First-principles data

B-type Sc₂O₃ (space group C2/m, monoclinic), F_O (site 2 of 5), substitution level 1/18 / DFT (r2SCAN) / theoretical max. energy gap near E_F 3.898 eV / theoretical HOMO-LUMO energy gap ΔE_HL 0.000 eV [observed: undoped Sc2O3 (Ia-3): band gap 6.0 eV (approximate)]
monoclinic Co1 Fe1 Ni1 (space group P2/m, monoclinic) / DFT (PBE) / V/N 11.3 Å³/atom
Sr5Si2Se (space group P4/mmm) / AM05 / DOS within ~0.4 eV of E_F 0.620 states/eV per atom
Rb2PdHgI6 (space group I4/mmm) / DFT (PBE) (remark: doubtful) / average high-frequency dielectric constant 7.068 / orientationally averaged refractive index in the long-wavelength limit 2.659